DFT results

Compound  Space group  Theory  Remark  Bulk modulus B [GPa]
SrNi4P2  P42/mnm  PET-OMat-S (machine-learned potential)  -  132
MnIrCoPb  Imm2  DFT-PBEsol  -  186
ordered Zn2Si0.5Ge0.5Se4  I-4  PET-OMAD-S (machine-learned potential)  -  49
Zr3Hf2TiGe2P  Amm2  PET-OMAD-S (machine-learned potential)  -  125
Ta3Ag2  Fmmm  EAM (force field)  doubtful: it relaxed to a cell whose proportions differ from the given one's by over 8%  139
ordered LiNbSe1.5S0.5  P3m1  MACE-MPA-0 (machine-learned potential)  -  69
Zr6AlAs2  P-62m  PET-OMat-S (machine-learned potential)  -  113
Be2C  Fm-3m  hybrid DFT (HSE06)  -  213
CaLa3Te4  P63/mmc  DFT-PBEsol  -  54
YS2  P-1  DFT-PBEsol  -  77
CaZrAs2O8  C2/m  DFT (r2SCAN)  -  60
CsCrTe2  C2/m  DFT (r2SCAN)  -  34
LaY6LuSi8  Cm  PET-OMat-S (machine-learned potential)  -  84
PtCu5Zn6  Immm  MACE-MPA-0 (machine-learned potential)  -  119
Ca4Ga2Al  R-3m  MACE-MPA-0 (machine-learned potential)  -  28
Co6Pd  R-3m  DFT-PBEsol  -  232